Simulation summary

Crystal	Space group	System	Method	Calculated bandgap [eV]	measured
As1 In5 Sb4	R3m	-	optB88-vdW	0.00	-
Cd1 Cs1 Gd1 Se3	Cmcm	-	HSE06	2.88	band gap = 2.6 eV (single crystal, (010) face)
Lu1 Mg6 Y1	P4/mmm	-	LAK	0.00	-
tungsten ditelluride	Cmce	-	r²SCAN+rVV10	0.00	WTe2 (1T', 6-layer polytype): band gap = 0.06 eV (quantum spin Hall monolayer on bilayer graphene/6H-SiC, ARPES)
Pb3 S2 Te3 Zn2	Cm	-	evGW@r²SCAN	1.04	-
51R-silicon carbide	R3m	+3.6% uniaxial strain along [0001], other dimensions held	LDA	1.81	unstrained SiC (6H, P63mc): band gap = 3.03 eV (0 K, indirect)
Cu1 Fe1 Ga2	P4/mmm	+1.2% uniaxial strain along [001]	PBEsol	0.00	-
As3 Ga4 Sb1	Cm	+3% uniaxial strain along [001]	LDA	0.00	GaAs0.75Sb0.25 (alloy, F-43m): band gap = 1.08 eV (film, 300 K, photoemission)
C14H16Cl2N2O6	P-1	at 1.5 GPa	evGW@r²SCAN	4.56	-
diplatinum silicide	P6_3/mmc	-	rSCAN	0.00	-
Cu1 Hf5 Mn4	P4/mmm	-	HSEsol	0.00	-
B1 Cd2 F1 O3	R-3c	-	AM05	2.34	-